Computed values

Σ13[001](320) symmetrical tilt grain boundary in body-centered cubic niobium; RPBE (remark: not checked against measurements); work of separation 3.21 J/m²
α-quartz SiO2, interstitial N (N_i), net magnetization 0 μB (q = -1), 1 μB (q = -2), metastable geometry for q = -1; HSE06 (remark: a lower electronic state was found; one charge is never the lowest (negative U); such energies were too low in their lab check); vertical photoionisation energy for electron release from charge state -2 4.47 eV; E_em for hole capture at q = -2 (vertical, if radiative) 3.35 eV